HfZrO4 (space group #7), F substitutional on O neighboring a Si substitutional on Hf, polar orthorhombic phase, Hf and Zr in alternate (001) planes, charge 0, spin 1/2, on the O site with 2 Hf and 1 Zr at a mean 2.11 Å, about C1 symmetry, nucleus: F with 1 Hf at 2.07 Å and 1 Zr at 2.19 Å, part of the defect, 2.64 Å from the atom with the most spin; r2SCAN on HSE06 geometries (remark: this charge is never the stable one); atomic spin population (Voronoi partitioning) 0.038 electrons
m-ZrO2, Mo substitutional on Zr, charge -1, spin 3/2, about C1 symmetry, nucleus: Zr with 7 O at 2.06 to 2.27 Å, 3.18 Å from the atom with the most spin; r2SCAN on HSE06 geometries; atomic spin population (Voronoi partitioning) 0.005 electrons
ferroelectric orthorhombic HfO2, N substitutional on O neighboring a Sc substitutional on Hf, charge +3, spin 1/2, on the O site with 3 Hf at a mean 2.10 Å, about C1 symmetry, nucleus: Sc with 6 O at 1.96 to 2.27 Å and 1 N at 2.29 Å, part of the defect, 2.29 Å from the atom with the most spin; DD-PBE0 on HSE06 geometries (remark: the electron may be partly the host's own); atomic spin population (Voronoi partitioning) 0.014 electrons
AlN, Pt substitutional on Al, charge +1, spin 1, about C3v symmetry, nucleus: Al with 4 N at 1.87 to 1.91 Å, 2.99 Å from the atom with the most spin, mean of 3 alike; PBEsol on HSE06 geometries; atomic spin population (Voronoi partitioning) 0.003 electrons
4H-SiC, antisite Si on the C sublattice neighboring a Ti substitutional on Si, 4H polytype, charge +3, spin 1/2, on the quasi-cubic site of C and the quasi-cubic site of Si, about Cs symmetry, nucleus: Si with 4 C at 1.88 to 1.91 Å, 5.08 Å from the atom with the most spin, mean of 2 alike; HSE06 (remark: the ground state is unsure); atomic spin population (Voronoi partitioning) 0.013 electrons; s-projected spin magnetization within the atom's PAW sphere 0.002 electrons; atomic p spin population ρp (PAW sphere) 0.006 electrons; integrated d spin density inside the atomic PAW sphere 0.002 electrons
HfSiO4 (space group I41/amd), Ti on Hf's site next to a vacancy of Si, charge -3, spin 1/2, about Cs symmetry, nucleus: Hf with 8 O at 2.05 to 2.27 Å, 2.05 Å from the atom with the most spin; HSE06; atomic spin population (Voronoi partitioning) -0.005 electrons; atomic p spin population ρp (PAW sphere) 0.001 electrons; integrated d spin density inside the atomic PAW sphere -0.005 electrons
hexagonal La2O3 (space group #164), Y substitutional on La, charge -1, spin 1/2, about Cs symmetry, nucleus: La with 7 O at 2.37 to 2.86 Å, with the most spin; HSE06 (remark: the defect's images may have set the spin's place); atomic spin population (Voronoi partitioning) 0.088 electrons; atomic p spin population ρp (PAW sphere) 0.003 electrons; integrated d spin density inside the atomic PAW sphere 0.038 electrons; f-orbital spin population in the atom's PAW sphere 0.010 electrons
diamond cubic Si (space group Fd-3m), S on Si's site next to Zn on Si's site, charge +1, spin 1/2, about Cs symmetry, nucleus: Si with 4 Si at 2.35 to 2.36 Å, 3.81 Å from the atom with the most spin, mean of 2 alike, the higher in isotropic coupling's size of 2 such; r2SCAN on HSE06 geometries (remark: probably depends on the cell's size); atomic spin population (Voronoi partitioning) 0.018 electrons
α-quartz SiO2 (space group P3221), S on O's site next to a vacancy of O, charge +1, spin 1/2, about C1 symmetry, nucleus: Si with 4 O at 1.58 to 1.81 Å, part of the defect, 4.5 Å from the atom with the most spin; HSE06 (remark: this charge is never the stable one); atomic spin population (Voronoi partitioning) 0.001 electrons